First-principles data

Cr₃MnCu₂O₈ (space group R3̄m) by r²SCAN+U => interband ε2 (0.5 eV) 2.1, interband ε2 (0.75 eV) 2.6, interband ε2 (1 eV) 3.3, interband ε2 (1.25 eV) 5.5, interband ε2 (1.5 eV) 4.1, interband ε2 (2 eV) 2.8
Ba2IrPdGa6 (space group R-3m) by r²SCAN => interband ε2 (3 eV) 14, interband ε2 (5 eV) 6.0
Ga₅Ni₂Ti (space group I4/mmm) by r²SCAN => interband ε2 (3 eV) 17, interband ε2 (5 eV) 12
Zr₂HfAs₃ (space group Immm) by r²SCAN => interband ε2 (0.5 eV) 77, interband ε2 (0.75 eV) 19, interband ε2 (1 eV) 12, interband ε2 (1.25 eV) 9.0, interband ε2 (1.5 eV) 8.2, interband ε2 (2 eV) 9.3
In₂EuAs₂ (space group P6₃/mmc) by r²SCAN+rVV10 => interband ε2 (0.5 eV) 8.1, interband ε2 (0.75 eV) 9.1, interband ε2 (1 eV) 8.6, interband ε2 (1.25 eV) 4.6, interband ε2 (1.5 eV) 3.0, interband ε2 (2 eV) 4.0
Ta5B2As (space group I4/mcm) by r²SCAN => interband ε2 (0.5 eV) 58, interband ε2 (0.75 eV) 51, interband ε2 (1 eV) 38, interband ε2 (1.25 eV) 33, interband ε2 (1.5 eV) 27, interband ε2 (2 eV) 22
RbAl2Br8 (space group C2/m) by r²SCAN+rVV10 => interband ε2 (3 eV) 0.02, interband ε2 (5 eV) 0.10
Ti₄PdS₈ (space group R3̄m) by r²SCAN => interband ε2 (3 eV) 7.6, interband ε2 (5 eV) 7.8
AuLaSi (space group Immm) by r²SCAN => interband ε2 (3 eV) 9.0, interband ε2 (5 eV) 9.2
Al₃Zn₃Ba (space group P2₁/m) by r²SCAN => interband ε2 (3 eV) 16, interband ε2 (5 eV) 3.6
Ni₅YB₂ (space group Immm) by r²SCAN => interband ε2 (0.5 eV) 46, interband ε2 (0.75 eV) 42, interband ε2 (1 eV) 50, interband ε2 (1.25 eV) 42, interband ε2 (1.5 eV) 34, interband ε2 (2 eV) 21
InMg₂Y₂ (space group R3̄m) by r²SCAN => interband ε2 (0.5 eV) 71, interband ε2 (0.75 eV) 47, interband ε2 (1 eV) 29, interband ε2 (1.25 eV) 17, interband ε2 (1.5 eV) 15, interband ε2 (2 eV) 12
AgScSb₂ (space group P4/nmm) by r²SCAN => interband ε2 (0.5 eV) 30, interband ε2 (0.75 eV) 22, interband ε2 (1 eV) 23, interband ε2 (1.25 eV) 25, interband ε2 (1.5 eV) 25, interband ε2 (2 eV) 19
SnBiAgSe₄ (space group Imma) by r²SCAN+rVV10 => interband ε2 (0.5 eV) 0.11, interband ε2 (0.75 eV) 2.4, interband ε2 (1 eV) 4.1, interband ε2 (1.25 eV) 5.7, interband ε2 (1.5 eV) 5.3, interband ε2 (2 eV) 2.6
Pd₁₂La (space group I4/mmm) by r²SCAN => interband ε2 (0.5 eV) 107, interband ε2 (0.75 eV) 65, interband ε2 (1 eV) 39, interband ε2 (1.25 eV) 32, interband ε2 (1.5 eV) 28, interband ε2 (2 eV) 19
Ga₄Cu₅Ca₂ (space group Fmmm) by r²SCAN => interband ε2 (3 eV) 8.8, interband ε2 (5 eV) 6.3
Ir₃MgB (space group R3̄m) by r²SCAN => interband ε2 (3 eV) 16, interband ε2 (5 eV) 7.3
Hf3Sn (space group Pm-3m) by r²SCAN => interband ε2 (3 eV) 14, interband ε2 (5 eV) 8.5
Ag₂Sc₃Y (space group Pmc2₁) by r²SCAN => interband ε2 (3 eV) 8.6, interband ε2 (5 eV) 3.9
Sn₂Ti₆C (space group Fm3̄m) by r²SCAN => interband ε2 (3 eV) 11, interband ε2 (5 eV) 9.1
AlZr₄Sc₃ (space group Immm) by r²SCAN => interband ε2 (0.5 eV) 62, interband ε2 (0.75 eV) 44, interband ε2 (1 eV) 30, interband ε2 (1.25 eV) 27, interband ε2 (1.5 eV) 25, interband ε2 (2 eV) 24
InAg₁₅Mg₄ (space group P4/mmm) by r²SCAN => interband ε2 (3 eV) 5.7, interband ε2 (5 eV) 3.2
NiLa₂C₄ (space group Ibam) by r²SCAN => interband ε2 (3 eV) 6.8, interband ε2 (5 eV) 4.6
NbFe9Al2 (space group P4/mmm) by r²SCAN => interband ε2 (0.5 eV) 64, interband ε2 (0.75 eV) 59, interband ε2 (1 eV) 49, interband ε2 (1.25 eV) 46, interband ε2 (1.5 eV) 41, interband ε2 (2 eV) 32
Sn₇Ni₂Ca₃ (space group Cmmm) by r²SCAN => interband ε2 (0.5 eV) 75, interband ε2 (0.75 eV) 36, interband ε2 (1 eV) 33, interband ε2 (1.25 eV) 26, interband ε2 (1.5 eV) 22, interband ε2 (2 eV) 15
Co₂ScB₆ (space group Immm) by r²SCAN => interband ε2 (3 eV) 13, interband ε2 (5 eV) 10
SnZnZr₄ (space group P4/mcc) by r²SCAN => interband ε2 (3 eV) 13, interband ε2 (5 eV) 9.0
Ag2CrO2 (space group P-3m1) by r²SCAN+U => interband ε2 (3 eV) 3.2, interband ε2 (5 eV) 5.2
YPd4Ag (space group F-43m) by r²SCAN => interband ε2 (0.5 eV) 72, interband ε2 (0.75 eV) 47, interband ε2 (1 eV) 34, interband ε2 (1.25 eV) 28, interband ε2 (1.5 eV) 28, interband ε2 (2 eV) 19
NbSe3 (space group P21/m) by r²SCAN+rVV10 => interband ε2 (3 eV) 11, interband ε2 (5 eV) 10
ScGaAl2 (space group P4/mmm) by r²SCAN => interband ε2 (3 eV) 18, interband ε2 (5 eV) 13
AlGa₄Ag (space group C2/c) by r²SCAN => interband ε2 (3 eV) 9.2, interband ε2 (5 eV) 2.7